NiP in contact with AlN(10-10) was studied in r2SCAN, where its areal energy density of the interface equals 2.10 J/m2. Within r2SCAN, ScPt on ZnS(001) is found to have an areal energy density of the interface of -0.50 J/m2.